Calculated properties

Q: What does r2SCAN meta-GGA give for CaScO4B (space group Pnma)?
A: The E_form is -3.37 eV atom⁻¹.

Q: What does r2SCAN meta-GGA give for BaNi3P8 (barium nickel phosphide) (space group Cmcm)?
A: The E_form is -0.48 eV atom⁻¹.